Computed values

crystal & space group & functional & harmonic mean of the directional hole effective masses [m_e] & Hill-averaged shear modulus G$_H$ [GPa] & modulus of elasticity (Hill average) [GPa] & stiffness matrix element C11 [GPa] & stiffness matrix element C12 [GPa] \\
\hline
AlInZn$_3$Se$_6$ & R3 & DFT (PBEsol) & 0.501 & 22.61 & 57.76 & 72.09 & 30.70 \\